Computed values

Ga4SbAs3 (P63mc)
functional: r2SCAN
elastic constant C33: 153.6 GPa
elastic constant C44: 35.11 GPa
Poisson's ratio (Hill average): 0.236
Vickers hardness (empirical estimate): 6.463 GPa
longitudinal speed of sound in a polycrystal: 4.807 km/s
transverse speed of sound in a polycrystal: 2.826 km/s

YPd2In3 (P6/mmm)
functional: PBEsol
elastic constant C33: 198.4 GPa
elastic constant C44: 54.19 GPa
Poisson's ratio (Hill average): 0.306
longitudinal speed of sound in a polycrystal: 4.343 km/s
transverse speed of sound in a polycrystal: 2.295 km/s
elastic Debye temperature: 278.0 K